Ti2Rh3In2 [R-3m] by r2SCAN => elastic constant (C11) 235 GPa, elastic constant (C12) 101 GPa, elastic constant (C13) 112 GPa, elastic constant (C33) 216 GPa, elastic constant (C44) 63.6 GPa, elastic constant (C14) 10.8 GPa
Ba₃Pb₂PaO₉ [P3̄m1, trigonal] by r2SCAN => states at the Fermi level per eV per atom of its element (Ba 5d) 0.002, states at the Fermi level per eV per atom of its element (Pb 6s) 0.32, states at the Fermi level per eV per atom of its element (Pb 6p) 0.036, states at the Fermi level per eV per atom of its element (Pa 6d) 0.056, states at the Fermi level per eV per atom of its element (Pa 5f) 0.17, states at the Fermi level per eV per atom of its element (O 2p) 0.087